DFT results

indium aluminum nitride InAl₂N₃ (space group No. 36)
functional: r2SCAN+rVV10
hole mass in the heaviest direction: 2.92 mₑ
holes' distance to the next band at their edge: 0.06 eV
electrons' least distance to the next band, among the states near their edge: 2.30 eV
holes' least distance to the next band, among the states near their edge: 0.00 eV

cesium bismuth gold bromide Cs₂BiAuBr₆ (space group No. 225)
functional: r2SCAN+rVV10
hole mass in the heaviest direction: 0.30 mₑ
holes' distance to the next band at their edge: 0.61 eV
electrons' least distance to the next band, among the states near their edge: 2.90 eV
holes' least distance to the next band, among the states near their edge: 0.51 eV
greatest mass of either carrier in any direction: 0.30 mₑ
greater of the two carriers' density-of-states masses: 0.84 mₑ

lithium calcium arsenide LiCaAs (space group No. 62)
functional: r2SCAN meta-GGA
hole mass in the heaviest direction: 0.84 mₑ
holes' distance to the next band at their edge: 0.08 eV
electrons' least distance to the next band, among the states near their edge: 0.00 eV
holes' least distance to the next band, among the states near their edge: 0.02 eV
distance from the electrons' edge to the other spin's: 0.00 eV
distance from the holes' edge to the other spin's: 0.00 eV

platinum oxide PtO₂ (space group No. 166)
functional: r2SCAN+rVV10
hole mass in the heaviest direction: 4.349 mₑ
holes' distance to the next band at their edge: 1.66 eV
mean hole mass within the layers: 4.35 mₑ

NaSbSe₂ (space group No. 227)
functional: r2SCAN meta-GGA
hole mass in the heaviest direction: 1.17 mₑ
holes' distance to the next band at their edge: 0.00 eV
electrons' least distance to the next band, among the states near their edge: 0.59 eV
holes' least distance to the next band, among the states near their edge: 0.00 eV
greatest mass of either carrier in any direction: 1.17 mₑ

SrHBr (space group No. 129)
functional: r2SCAN+rVV10
hole mass in the heaviest direction: 1.82 mₑ
holes' distance to the next band at their edge: 0.45 eV
electrons' least distance to the next band, among the states near their edge: 0.74 eV
holes' least distance to the next band, among the states near their edge: 0.28 eV
mean mass of the heavier carrier: 0.92 mₑ
ratio of the heavier carrier's mean mass to the lighter one's: 1.77

SrMnAsF (space group No. 129)
functional: r2SCAN meta-GGA
remark: or more
hole mass in the heaviest direction: 50 mₑ

lutetium silver gold oxide Lu₂AgAuO₄ (space group No. 10)
functional: r2SCAN meta-GGA
hole mass in the heaviest direction: 1.45 mₑ
holes' distance to the next band at their edge: 0.01 eV
electrons' least distance to the next band, among the states near their edge: 0.81 eV
holes' least distance to the next band, among the states near their edge: 0.00 eV

RbAuI₂Br₂ (space group No. 14)
functional: r2SCAN+rVV10
hole mass in the heaviest direction: 20.15 mₑ
holes' distance to the next band at their edge: 0.20 eV
electrons' least distance to the next band, among the states near their edge: 0.00 eV
holes' least distance to the next band, among the states near their edge: 0.00 eV
mean mass of the heavier carrier: 2.58 mₑ

Mn3Ge2Te5 (space group P-3m1)
functional: r2SCAN+rVV10
hole mass in the heaviest direction: 0.46 mₑ
density-of-states mass of the holes: 0.48 mₑ
holes' distance to the next band at their edge: 0.25 eV
holes' least distance to the next band, among the states near their edge: 0.01 eV

CsIO3 (space group R3m)
functional: r2SCAN+rVV10
hole mass in the heaviest direction: 1.46 mₑ
holes' distance to the next band at their edge: 0.61 eV
electrons' least distance to the next band, among the states near their edge: 0.00 eV
holes' least distance to the next band, among the states near their edge: 0.53 eV
distance from the electrons' edge to the other spin's: 0.00 eV
distance from the holes' edge to the other spin's: 0.00 eV

Tl2SnP2S6 (space group P-3)
functional: r2SCAN meta-GGA
hole mass in the heaviest direction: 1.46 mₑ
holes' distance to the next band at their edge: 0.01 eV
electrons' least distance to the next band, among the states near their edge: 1.35 eV
holes' least distance to the next band, among the states near their edge: 0.00 eV
mean electron mass within the layers in r2SCAN: 0.38 mₑ

GeTe (space group No. 62)
functional: r2SCAN+rVV10
hole mass in the heaviest direction: 1.05 mₑ
holes' distance to the next band at their edge: 0.45 eV
electrons' least distance to the next band, among the states near their edge: 1.21 eV
holes' least distance to the next band, among the states near their edge: 0.24 eV
distance from the electrons' edge to the other spin's: 0.00 eV
distance from the holes' edge to the other spin's: 0.00 eV
expt.: GeTe (R3m): hole mass 0.3 m_e (2e+20 carriers per cm³, density-of-states)

HgIBr (space group No. 59)
functional: r2SCAN+rVV10
hole mass in the heaviest direction: 7.01 mₑ
holes' distance to the next band at their edge: 0.28 eV
electrons' least distance to the next band, among the states near their edge: 1.25 eV
holes' least distance to the next band, among the states near their edge: 0.20 eV
mean electron mass within the layers: 0.22 mₑ

In3P2SBr (space group Pmn21)
functional: r2SCAN+rVV10
hole mass in the heaviest direction: 6.89 mₑ
holes' distance to the next band at their edge: 0.16 eV
electrons' least distance to the next band, among the states near their edge: 0.45 eV
holes' least distance to the next band, among the states near their edge: 0.09 eV
mean electron mass within the layers: 0.16 mₑ

SiAsH (space group No. 36)
functional: r2SCAN+rVV10
hole mass in the heaviest direction: 2.23 mₑ
density-of-states mass of the holes: 2.24 mₑ
holes' distance to the next band at their edge: 0.19 eV
holes' least distance to the next band, among the states near their edge: 0.16 eV

Cd7Se6Cl2 (space group Pm)
functional: r2SCAN+rVV10
remark: or more
hole mass in the heaviest direction: 50 mₑ

MgHgP₂S₆ (space group No. 146)
functional: r2SCAN+rVV10
remark: or more
hole mass in the heaviest direction: 50 mₑ

AlTe (space group P63/mmc)
functional: r2SCAN meta-GGA
hole mass in the heaviest direction: 1.26 mₑ
holes' distance to the next band at their edge: 1.11 eV
electrons' least distance to the next band, among the states near their edge: 0.26 eV
holes' least distance to the next band, among the states near their edge: 0.94 eV
mean electron mass within the layers in r2SCAN: 0.42 mₑ

CaMn2As2 (space group P63/mmc)
functional: r2SCAN meta-GGA
hole mass in the heaviest direction: 1.24 mₑ
holes' distance to the next band at their edge: 0.00 eV
electrons' least distance to the next band, among the states near their edge: 0.25 eV
holes' least distance to the next band, among the states near their edge: 0.00 eV

calcium titanium oxide Ca₂TiO₄ (space group No. 139)
functional: a calculation of effective masses (r2SCAN on HSE06's structure, without spin-orbit coupling)
hole mass in the heaviest direction: 2.19 mₑ
holes' distance to the next band at their edge: 0.37 eV
electrons' least distance to the next band, among the states near their edge: 0.78 eV
holes' least distance to the next band, among the states near their edge: 0.25 eV

sodium niobium sulfide NaNbS₂ (space group No. 160)
functional: r2SCAN+rVV10
hole mass in the heaviest direction: 0.73 mₑ
holes' distance to the next band at their edge: 2.75 eV
electrons' least distance to the next band, among the states near their edge: 0.82 eV
least vertical distance from the holes' band to the next, near its edge: 2.66 eV

silver phosphide AgP₂ (space group No. 14)
functional: r2SCAN meta-GGA
hole mass in the heaviest direction: 0.94 mₑ
holes' distance to the next band at their edge: 0.93 eV
electrons' least distance to the next band, among the states near their edge: 0.18 eV
holes' least distance to the next band, among the states near their edge: 0.66 eV
distance from the electrons' edge to the other spin's: 0.00 eV
distance from the holes' edge to the other spin's: 0.00 eV

Na2PdH6 (space group Fm-3m)
functional: r2SCAN meta-GGA
hole mass in the heaviest direction: 1.12 mₑ
holes' distance to the next band at their edge: 0.65 eV
electrons' least distance to the next band, among the states near their edge: 3.60 eV
holes' least distance to the next band, among the states near their edge: 0.00 eV
complexity factor of the holes: 21.6